| crystal | symmetry | case | theory | remark | result |
|---|---|---|---|---|---|
| RuO(CH3)F3* + H* -> RuOF3* + CH4* on Ru (0001) | - | - | harmonic transition-state theory on RPBE//rev-vdW-DF2 | a much lower path may exist; the saddle is mainly another motion than the bond's breaking | log10 of the forward rate constant in s⁻¹ at 200 °C, per site at unit coverages 0.2; log10 of the forward rate constant in s⁻¹ at 300 °C, per site at unit coverages 2.5; log10 of the forward rate constant in s⁻¹ at 400 °C, per site at unit coverages 4.1; common logarithm of the rate constant of the back reaction in s⁻¹ per site, at 300 °C and unit coverages -5.2 |
| the reaction Al(Me-amd)Cl2* → AlCl2* + Me-amd* on Al-terminated RuAl(100) | - | Me-amd: N,N'-dimethylacetamidinate | harmonic transition-state theory on RPBE//rev-vdW-DF2 | - | log10(k1/s⁻¹), forward step, T = 200 °C 1.0; log10(k1/s⁻¹), forward step, T = 300 °C 3.3; log10(k1/s⁻¹), forward step, T = 400 °C 4.9; common logarithm of the rate constant of the back reaction in s⁻¹ per site, at 300 °C and unit coverages 3.5; log10 of the reactive sticking probability at 300 °C -10.2 |
| Al(CH3)Br(a) → Al(CH3)(a) + Br(a) on the Mo(110) facet | - | - | harmonic transition-state theory on rev-vdW-DF2 | this method missed its lab check on barriers | common logarithm of the rate constant of the back reaction in s⁻¹ per site, at 300 °C and unit coverages 9.5 |
| Σ5 (430)/(100)[001] asymmetric tilt grain boundary in diamond-cubic Si | - | - | DFT-HSE06 | not checked against measurements | σGB (grain boundary energy) 0.415 J/m² |
| CHCHCH adsorbed on silicon-terminated CoSi2(111) after deposition of 16.1 at./nm² of silicon | - | 1.12 nm² cell | rev-vdW-DF2 | - | total net Bader charge summed over the adsorbate atoms -1.50 e; adsorption-induced work function shift Δφ -0.37 eV; wavenumber of the stiffest harmonic adsorbate mode 3038 cm⁻¹ |
| InGaZnO4 | P2/m | Li on Zn's site next to a vacancy of In, with its cations ordered, on the In site with 6 O neighbours at a mean 2.19 Å, net spin 2 μB at charge -2 and 1 μB at charge -3 | HISS | one charge is never the lowest (negative U); the pair isn't bound at some charges; from an extrapolated curve; such barriers missed their lab check, and real ones can be far lower | classical hole capture barrier at charge -3 from the configuration coordinate diagram 0.14 eV |
| vapor-phase CF3OO splitting into neutral CF3 and O2 fragments | - | parent molecule: trifluoromethylperoxyl radical | CCSD(T)//ωB97X-D3(BJ) | not checked against measurements | bond dissociation energy D_0 1.68 eV |
| wurtzite AlN containing 66.7 at.% gallium relative to total cations | - | stress-free, one quasi-random Ga32Al16N48 cell | DFT-HSE06 | the same calculation in r2SCAN+rVV10 missed its lab check | in-plane optical dielectric constant (perpendicular to c) 4.74; high-frequency dielectric constant parallel to the c axis 4.88 |